First-principles data

ωB97X-D3(BJ) gives gaseous aniline⁺ (doublet, cation of: aniline) a Hirshfeld spin population per CH group (minimum value) of -0.03 and a highest Hirshfeld spin population on one CH group of 0.31.